Calculated properties

vdW-DF-C09 predicts that HfTe2 in P63mc has a density of states within about 0.2 eV of the Fermi energy of 0.296 states/eV per atom.
DFT (r2SCAN) predicts that P replacing Ge (P(Ge)) in Sn2CGe in R3m (25% P) has a density of states within about 0.4 eV of the Fermi energy of 0.185 states/eV per atom.